| Crystal | Case | Theory | Remark | Log10 of the rate constant in s⁻¹ (200 °C) | Log10 of the rate constant in s⁻¹ (300 °C) | Log10 of the rate constant in s⁻¹ (400 °C) |
|---|---|---|---|---|---|---|
| outward S diffusion at the Al-terminated (110) surface of γ-TiAl | indices of the four-atom cell, 1.5 S atoms/nm², from its most stable site 2.15 to 5 Å deep to that up to 2.15 Å deep | BEEF-vdW + harmonic transition-state theory on rescaled rev-vdW-DF2 geometries and vibrations | not checked against measurements; metastable, as a structure with a displaced host atom lies lower | -4.7 | -1.6 | 0.6 |